Calculated properties

According to SevenNet-0 (machine-learned potential), ordered BeIn2Si0.5Ge0.5N4 [Amm2] has an E_f of -0.3 eV atom⁻¹. According to SOGGA11, SrCa2Ni9 [R-3m] (remark: doubtful: it includes the strain energy of another functional's geometry) has an E_f of 0.0 eV atom⁻¹.